Calculated properties

hexagonal Cu3Sn (P63/mmc, #194), under biaxial strain of +2.4% in the (11-20) plane by PET-MAD-S 1.6 (machine-learned potential) → elastic strain energy 7.328 meV atom⁻¹, mean in-plane normal stress in the tension-positive convention 3.298 GPa
Mg2PbCl6 (P-31m), +1.5% biaxial strain in the (0001) plane by GGA-PBEsol → elastic strain energy 1.890 meV atom⁻¹, mean in-plane normal stress in the tension-positive convention 0.875 GPa
cinnabar-type HgO, under uniaxial strain of +2% in the [11-20] direction by rev-vdW-DF2 → elastic strain energy 0.623 meV atom⁻¹, uniaxial stress (+ tensile, − compressive) 0.742 GPa
cubic Nb (Im-3m, #229), [110], [001] shear strain component = +1.8% by HSE (remark: doubtful: the k-mesh, or the interpolation on it, may be too coarse) → elastic strain energy -0.593 meV atom⁻¹, stress in shear -0.156 GPa